According to optB88-vdW//r²SCAN+rVV10, RuO4 adsorbed on a full inhibitor layer of butyl(dimethylamino)dimethylsilane (bound by SiMe2(nBu)(NMe2) + H* → SiC6H15* + C2H7N; 2.1 per nm²), less one molecule per cell, on a-SiO₂ (4.1 OH/nm²) (simulation cell cross-section 1.45 nm²) (remark: not checked against measurements; one patch of a glass that a learned potential made; the slab has a lower form) has a molecular adsorption energy (negative if bound) of -0.58 eV. According to optB88-vdW//r²SCAN+rVV10, MoO2Cl2 adsorbed on bare ruthenium(10-10) (simulation cell cross-section 0.92 nm²) (remark: not checked against measurements; its electronic state is in doubt; r2SCAN+rVV10's magnetism here may be an artefact) has a molecular adsorption energy (negative if bound) of -4.32 eV. At the rev-vdW-DF2//r²SCAN+rVV10 level, isopropoxodimethylaluminium adsorbed on a full inhibitor layer of aniline (bound by aniline + OH* → C6H6N* + H2O; 4.5 per nm²) on amorphous Al2O3 with 7.2 OH per nm² (1.11 nm² cell) (remark: not checked against measurements; one patch of a glass that a learned potential made; the slab has a lower form) shows a molecular adsorption energy (negative if bound) of -0.46 eV. According to rev-vdW-DF2//r²SCAN+rVV10, HfCl4 adsorbed on a full inhibitor layer of butyltrihydroxysilane (bound by Si(nBu)(OH)3 + NH2* → SiC4H11O3* + NH3; 3.4 per nm²) on a-Si₃N₄ with 4.3 NH₂/nm² and 4.3 NH/nm² (simulation cell cross-section 1.16 nm²) (remark: not checked against measurements; includes a rearrangement of the surface; it binds more strongly between the inhibitors; one patch of a glass that a learned potential made; the slab has a lower form) has a molecular adsorption energy (negative if bound) of -0.72 eV. According to r²SCAN+rVV10, MoCl5 adsorbed on a full inhibitor layer of CF3COOH (bound by CF3COOH → C2OF3* + O* + ½ H2; 3.4 per nm²), less one molecule per cell, on bare tungsten(110) (simulation cell cross-section 1.48 nm²) (remark: not checked against measurements) has a molecular adsorption energy (negative if bound) of -2.65 eV. According to rev-vdW-DF2//r²SCAN+rVV10, H2 adsorbed on a full inhibitor layer of butanethiol (bound by BuSH + OH* → C4H9S* + H2O; 3.3 per nm²) on amorphous HfO2 with 6.7 OH per nm² (1.19 nm² cell) (remark: r2SCAN+rVV10 missed its lab check on layers' densities and losses; one patch of a glass that a learned potential made) has a molecular adsorption energy (negative if bound) of -0.03 eV.